{"compound": "orthorhombic Cu2GaAlO4", "space_group": "Pnnm", "method": "GGA-PBE", "remark": "doubtful: it includes the strain energy of another functional's geometry", "formation energy [eV per atom]": -1.6}
{"compound": "rhombohedral TaW2N3", "space_group": "R32", "system": "Bi_Ta, +2% biaxial strain in the (0001) plane, 1/4 doping", "method": "rev-vdW-DF2", "density of states within about 0.4 eV of the Fermi level [states/eV per atom]": 0.436}
{"compound": "hexagonal InP", "space_group": "P63/mmc", "system": "(10-10) surface plane, 10.1 Å thick", "method": "GGA-PBE", "density of states within about 0.2 eV of the Fermi level [states/eV per atom]": 0.485}
{"compound": "trigonal Ta2NbC3", "space_group": "P-3m1", "system": "(10-10) surface plane, 5.5 Å thick", "method": "GGA-PBE", "surface energy [J/m²]": 3.2}
{"compound": "monoclinic MgZn4Te5", "space_group": "Cm", "system": "V_Zn^{×} (site 3 of 4), relative to the pure elements, supercell of 30 atoms", "method": "r2SCAN+D3(BJ)", "remark": "doubtful", "formation energy [eV]": 2.7}
{"compound": "L10 NiZn", "space_group": "P4/mmm", "system": "(110) surface plane, 3.8 Å thick", "method": "PET-OMat-S (machine-learned potential)", "surface energy [J/m²]": 1.5}
{"compound": "cubic Ga3BP4", "space_group": "P-43m", "method": "GGA-PBEsol", "electron effective mass [electron masses]": 0.28}
{"compound": "Sc2AlN3", "space_group": "C2/c", "system": "(010) surface, 13.9 Å film", "method": "GGA-PBEsol", "electron affinity [eV]": 3.6}
{"compound": "tetragonal Pt2Si", "measured": "a = 3.93, c = 5.91 Å (tetragonal)", "method": "GGA-PBE", "lattice constant a [Å]": 3.968, "lattice constant c [Å]": 6.021}
{"compound": "trigonal Pb2Sc2Se5", "space_group": "P-3m1", "system": "I_Se (next to 3 Sc), on 1 of 20 sublattice sites", "method": "rev-vdW-DF2", "lattice constant a [Å]": 4.017, "lattice constant c [Å]": 17.19, "mean distance from the doped site to its 3 nearest neighbours [Å]": 2.955, "change in volume per atom [%]": 0.934}
{"compound": "MoSeTe", "space_group": "P-3m1", "system": "sheet, 2 layers", "method": "rev-vdW-DF2", "electron affinity [eV]": 4.6}
{"compound": "monoclinic LaYTa2O8", "space_group": "P2", "system": "W_Ta (site 1 of 2), on 1 of 4 sublattice sites", "method": "DFT-LDA", "net spin moment of the cell [μB]": 1, "largest spin moment on one atom [μB]": 0.614}